Calculations on ordered Al$_{0.75}$In$_{0.25}$Te (I-42m, #121) with PBEsol (remark: doubtful: the cell and its end members may not have kept one structure) yield an energy of mixing from InTe and AlTe in the I4/mcm structure of 83.06 meV/atom.